DFT results

[time-dependent r²SCAN] IrOsRe8 in Amm2: main EELS peak energy (TDDFT) = 29.2 eV
[time-dependent r²SCAN] LiNRu8 in P3m1: main EELS peak energy (TDDFT) = 30.5 eV
[time-dependent r²SCAN] B4IrMg in Pbam: main EELS peak energy (TDDFT) = 22.8 eV
[time-dependent r²SCAN] AlLiS4Si in Pnma: main EELS peak energy (TDDFT) = 20.0 eV
[time-dependent r²SCAN] MoOs4Re3 in P-6m2: main EELS peak energy (TDDFT) = 29.3 eV
[time-dependent r²SCAN] C2NbTi in R-3m: main EELS peak energy (TDDFT) = 23.9 eV
[time-dependent r²SCAN] ReRuOs in P21/m: main EELS peak energy (TDDFT) = 30.3 eV
[time-dependent r²SCAN] IrOsRe6 in P-6m2: main EELS peak energy (TDDFT) = 29.3 eV
[time-dependent r²SCAN] LiNRu7 in Cmc21: main EELS peak energy (TDDFT) = 30.3 eV
[time-dependent r²SCAN] Li2S3Th in C2/m: main EELS peak energy (TDDFT) = 17.6 eV
[time-dependent r²SCAN] 2H-CSi in P63mc: main EELS peak energy (TDDFT) = 22.6 eV
[time-dependent r²SCAN] AlGe in P-1: main EELS peak energy (TDDFT) = 15.1 eV
[time-dependent r²SCAN] CNOs4Tc4 in R-3m: main EELS peak energy (TDDFT) = 30.6 eV
[time-dependent r²SCAN] B2S3Si in Im-3: main EELS peak energy (TDDFT) = 19.5 eV
[time-dependent r²SCAN] BaLi2S4Si in I-42m: main EELS peak energy (TDDFT) = 20.7 eV